Simulation summary

Cs₄Sr₄AsPBi₂ [No. 107] was studied in PBEsol, where its volume equals 43.3 Å³ per atom.
silver aluminium telluride [No. 122] (biaxial ε_∥ = +1.6%, (110) plane) was studied in r2SCAN, where its energy relative to the unstrained cell equals 3.761 meV/atom and its mean in-plane stress, positive in tension equals 1.219 GPa.
ScGaAlN3 [P3m1] (+1.5% biaxial strain in the (0001) plane, other dimensions held) was studied in r2SCAN, where its mean distance to the nearest neighbour equals 2.131 Å, its shortest distance from Al to its first shell of neighbours equals 2.102 Å and its longest distance from Al to its first shell of neighbours equals 2.107 Å.
Within PBEsol, CuNi₂Co [No. 123] is found to have a density of states within about 0.4 eV of the Fermi level of 0.984 states/eV per atom, a spin polarisation near the Fermi level of -54.18 % and a largest spin moment on one atom of 1.692 μB.
Within LDA, CuIn [No. 194] is found to have a density of states within about 0.2 eV of the Fermi level of 0.441 states/eV per atom and a mean Fermi velocity of 10.30 10⁵ m/s.
Within LAK, Cu₂Ta₂Si₂AsP [No. 99] is found to have a density of states within about 0.2 eV of the Fermi level of 0.356 states/eV per atom.
SrBaGe [No. 216] (same cell size and shape as BaSrSi) was studied in HSE06, where its calculated band gap equals 0.56 eV.
ZnAu₃ [No. 194] was studied in r2SCAN+rVV10, where its density of states within about 0.2 eV of the Fermi level equals 0.274 states/eV per atom.
aluminum monotelluride [No. 225] (uniaxially strained by +1.5% along [001], zero transverse strain) was studied in r2SCAN, where its lowest optical phonon at the zone centre (negative if imaginary) equals 80.39 cm⁻¹.
ScLuAsTe [No. 160] was studied in HISS, where its volume equals 24.0 Å³ per atom.
SnInMg₆ [No. 123] was studied in LDA, where its formation energy equals -0.10 eV per atom.
Within PET-OMAD-S (machine-learned potential), Ga₃In₃As₂P₄ [No. 25] is found to have an elastic Debye temperature of 301.8 K.